{"compound": "MgAl₂O₄ (magnesium aluminium oxide)", "space_group": "R3m", "method": "LDA", "remark": "doubtful: it includes the strain energy of another functional's geometry", "relative energy E_rel (reference: Imma structure) [meV per atom]": 5.07}
{"compound": "ordered Ga₀.₈₇₅Al₀.₁₂₅N", "space_group": "P3m1", "method": "PET-OMat-S (machine-learned potential)", "mean atomic volume [Å³ per atom]": 12}